Calculated properties

formula  system  functional  final-state (FS) bond length of the new O–Co bond [Å]
Co native oxide surface model: wurtzite CoO(0001), 5.7 OH/nm², all bridging  reaction C4H9S* + H2O → BuSH + OH* at a full inhibitor layer of butanethiol (bound by BuSH + OH* → C4H9S* + H2O; 5.7 per nm²), surface cell area 1.40 nm²  r2SCAN+rVV10  1.93